First-principles data

B6P [R-3m] | GGA-PBE | lowest q = 0 optical phonon frequency ν_opt (minus sign if imaginary) 328.0 cm^-1 | mean electronic dielectric constant ε_∞ 7.526 | n_avg (long-wavelength limit, mean over directions) 2.743 | optical anisotropy Δn (n_e − n_o) 0.000; vs observed: refractive index = 2.8 (at 589 nm, in the basal plane, 300 K)
GeGaSb3Te7 [P3m1] | rev-vdW-DF2 | mean atomic volume 30 Å³ per atom
Rb4ZnHgCl8 [Pm] | vdW-DF-cx | mean atomic volume 31 Å³ per atom
KLaZrNbO6 [F-43m], at 5 GPa | vdW-DF-C09 | density of states within about 0.2 eV of the Fermi energy 0.236 states/eV per atom